hexagonal Zr5AlSn3 (P6_3/mcm), r2SCAN structure; PBEsol + Boltzmann transport with a constant relaxation time (remark: the same calculation in r2SCAN missed its lab check on Hall coefficients for a constant mean free path; so anisotropic that a polycrystal's value can lie far from the mean); low-field Hall coefficient R0 for H ∥ a at T = 295 K -1.51 ×10⁻¹⁰ m³/C; ordinary part of the weak-field Hall coefficient at 295 K for H//c (RH < 0 if electron-like) 12.8 ×10⁻¹⁰ m³/C; orientation-averaged normal Hall coefficient at 295 K (low field, negative for n-type conduction) 3.26 ×10⁻¹⁰ m³/C
hexagonal hafnium diboride (HfB2) (P6/mmm), Cu on the Hf site (CuHf), rich limits set by the pure elements or spontaneous vacancies, ignoring other compounds; optB86b-vdW on r2SCAN geometries (remark: not checked against measurements; may not be converged with the cell's size); dissolution energy of Cu from bulk Cu (Hf-rich) 4.78 eV; dissolution energy of Cu from bulk Cu (B-rich) 1.66 eV
InGaZnO4 in the amorphous phase, In atom (bonded to 4 O and 1 H; to 5 O without the defect; 1.84 Å from the defect) at an O vacancy holding two H (charge 0; as two H on metals; the missing O was bonded to 2 In, 1 Ga and 1 Zn; nearest metals In at 2.1 Å, Zn at 2.2 Å, Ga at 2.3 Å, In at 2.6 Å and Zn at 3.0 Å); LAK on r2SCAN geometries (remark: such values missed their lab check, which had only other elements; a learned potential made the glass); ¹¹⁵In NMR quadrupolar coupling parameter C_Q -254 MHz
bare monoclinic HfO2(-111), Cl atom (in Cl2Hf; bonded to Hf, and to Hf of the surface) of the adsorbed product of the step HfCl3* → HfCl2* + Cl* (earlier: HfCl4 dissociates at its bond to Cl), coverage 0.76 per nm²; PBEsol ΔSCF on r2SCAN+rVV10 geometries (remark: not checked against measurements; the product may have lower forms); Cl 2p3/2 BE shift (reference: Cl attached to Hf in HfCl4 vapor) -2.33 eV
single Ag-for-Al substitution in the terminating Al plane of Al3Ta(110); RPBE on rescaled rev-vdW-DF2 geometries (remark: the same calculation in rev-vdW-DF2 missed its lab check on pure metals); substitutional energy of Ag at the Al site (μ_Ag and μ_Al from the pure solids) 0.40 eV; seg. energy (ref. like site at depth 5.3 Å, negative favors this site) -0.60 eV
CoCl2(10-14) with one added CoCl2 unit, reaction Co* + 2 Cl* + 2 H(Me2amd)(g) → Co(Me2amd)2(g) + 2 HCl(g) (Me2amd = N,N'-dimethylacetamidinate) at the added Co atom (originally bonded to 4 Cl), 1.49 nm² cell; r2SCAN+rVV10 (remark: this method missed its lab check on which materials etch; another spin state is close in energy); total reaction energy per atom removed 2.03 eV
magnesium–niobium neutral-atom pair in isolation, lowest electronic state found, spin-unrestricted; scalar-relativistic r2SCAN; spin-squared expectation value ⟨S²⟩ at 1.1 Å 3.83; spin-squared expectation value ⟨S²⟩ at 1.2 Å 3.93; spin-squared expectation value ⟨S²⟩ at 1.3 Å 3.95; spin-squared expectation value ⟨S²⟩ at 1.4 Å 3.98; spin-squared expectation value ⟨S²⟩ at 1.5 Å 0.86; spin-squared expectation value ⟨S²⟩ at 1.6 Å 8.97
aqueous cleavage of the P-O bond of [PH(O)2-OCH2CH3]⁻ by OH⁻, 3 further explicit waters, etchant at 1 mol/L, associative path; LC-ωPBE-D3(BJ)/SMD//B3LYP-D4 (remark: this method missed its lab check; the change with temperature is unreliable; continuum solvation is poor at so high a charge); log10 of the Eyring rate constant per bond (s⁻¹) at 80 °C and 1 M etchant -7.3
the reaction CH2CHCHCH2* + O* → CH2CHCCH2* + OH* on Rh(211); harmonic transition-state theory on r2SCAN+rVV10//rev-vdW-DF2 (remark: the same calculation in rev-vdW-DF2 missed its lab check on barriers; the slab's lower magnetic state isn't used); lg(kf/s⁻¹) at 200 °C, site-normalised, unit coverages -4.8; lg(kf/s⁻¹) at 300 °C, site-normalised, unit coverages -1.9; lg(kf/s⁻¹) at 400 °C, site-normalised, unit coverages 0.2; log10(k_rev/s⁻¹) at 300 °C, per site at unit coverages 0.9
EtSH adsorbed on Mo(110), with half a layer of O in threefold hollows (2×1), coverage 0.89 per nm², intact; r2SCAN+rVV10 (remark: at best metastable, as a reacted form is lower in r2SCAN+rVV10); adsorbate charge state from Bader charge analysis (net charge, electron gain negative) 0.04 e; change in work function on adsorption (ΔΦ) -1.12 eV
free-standing monolayer 1T-SnS2; rev-vdW-DF2 (remark: such values missed their lab check); vacuum-referenced valence band maximum -6.95 eV
polar orthorhombic (Pca21) ZrO2 with Cr on 6.25% of the cation sites and compensating vacancies on 1.56% of the O sites, stress-free, one quasi-random Zr30Cr2O63 cell, uniform polarization reversal with the polar and spacer layers swapping roles; r2SCAN+rVV10 (remark: this method missed its lab check; real films switch at far lower fields); homogeneous-switching coercive field from the path's steepest slope, forward 8.3 MV/cm; backward intrinsic coercive field (maximum-slope estimate from the switching path) 5.3 MV/cm